DFT results

formula  system  functional  remark  log10(r_net / s⁻¹) per site at 150 °C, competing reactions neglected  log10(r_net / s⁻¹) per site at 250 °C, competing reactions neglected  log10(r_net / s⁻¹) per site at 350 °C, competing reactions neglected
amorphous SiO2 with 4.1 OH per nm²  reaction Mo(CO)6 → Mo(CO)5* + CO at a full inhibitor layer of acetic acid (bound by AcOH + OH* → C2H3O2* + H2O; 3.4 per nm²), 1.45 nm² cell, gas at 10 Pa  transition-state theory on r²SCAN+rVV10  not checked against measurements; one patch of a glass that a learned potential made; the slab has a lower form; with estimated vibrations  -9.8  -8.0  -6.7